Calculated properties

[r2SCAN+rVV10] BiSnK (space group P63mc): E_f = -0.3 eV/atom
[DFT-r2SCAN] SrKSb (space group P-62m): net magnetic moment μ = 0.0 μB per atom